## Sr7Ag24CuF48 in Cmm2
r2SCAN results
remark: the magnetic order is undecided
largest local moment: 0.70 μB
magnetic polarization J: 0.06 T

## CoZn2 in P-3m1
r2SCAN results
remark: the magnetic order is undecided
largest local moment: 1.67 μB
magnetic polarization J: 0.48 T
absolute DOS spin polarization at EF: 47 %
FM stabilisation energy against the most favourable competing order: 4 meV per magnetic atom

## Ti11RuO24 in C222
r2SCAN+U results
remark: the magnetic order is undecided
largest local moment: 1.14 μB
magnetic polarization J: 0.06 T
FM stabilisation energy against the most favourable competing order: 0.0 meV per magnetic atom

## MoZn4In8Sn3P16 in P-4m2
r2SCAN results
remark: the magnetic order is undecided
largest local moment: 1.16 μB
magnetic polarization J: 0.03 T
FM stabilisation energy against the most favourable competing order: -7 meV per magnetic atom